Calculated properties

At the r2SCAN level, YVFe$_{11}$ (space group Imm2, #44) shows a distance between the nearest vanadium and iron atoms of 2.33 Å, a nearest-neighbour spacing d(Fe–Fe) of 2.39 Å and a distance between the nearest yttrium and iron atoms of 3.00 Å.